[optB88-vdW//rev-vdW-DF2] the reaction CH3CCHCCH3* → CH3CCHCCH2* + H* on Co/Si-terminated CoSi(100) (remark: not checked against measurements): reaction energy (each species adsorbed separately) = -0.06 eV
[RPBE//rev-vdW-DF2] BHCl₂* → BCl₂* + H* on Ni(111) (remark: not checked against measurements): reaction energy (each species adsorbed separately) = -0.13 eV
[r2SCAN+rVV10] clean Mo(110), reaction Ru(tmm)(CO)3 → C7H5O3Ru* + H* (by C-H scission; Ru(tmm)(CO)3 = tricarbonyl(trimethylenemethane)ruthenium) at a full inhibitor layer of butanethiol (bound by BuSH → C4H9S* + ½ H2; 5.9 per nm²), less one molecule per cell,, supercell area of 1.54 nm² (remark: not checked against measurements): reaction energy (from the separated reactants to the adsorbed products) = -0.31 eV
[r2SCAN+rVV10//rev-vdW-DF2] the reaction CH3CHCH* → CH3CHC* + H* on Co(0001) (remark: not checked against measurements): reaction energy (each species adsorbed separately) = -0.20 eV
[optB88-vdW//rev-vdW-DF2] the reaction SiIN(CH3)2* → SiN(CH3)2* + I* on Si-terminated ZrSi2(021) (axes c < a < b) (remark: not checked against measurements): reaction energy (each species adsorbed separately) = -0.81 eV
[RPBE//rev-vdW-DF2] the reaction CHC* → CH* + C* on Ru(0001) (remark: not checked against measurements): reaction energy (each species adsorbed separately) = -0.26 eV
[RPBE//rev-vdW-DF2] conversion of *cyclo[C(CH₂CH₃)(O)CHCHCHCH] to *EtCp and *O on the (211) facet of Ir (remark: not checked against measurements): reaction energy (each species adsorbed separately) = -0.85 eV
[RPBE//rev-vdW-DF2] reaction H2* → 2 H* on Si-terminated tetragonal MoSi2(112) precovered with 16.9 Si per nm², A = 1.24 nm² (remark: not checked against measurements; the surface itself rearranges; the layer rearranges into a lower form than its reference; the layer has a lower arrangement that the search missed): reaction energy (each species adsorbed separately) = -1.23 eV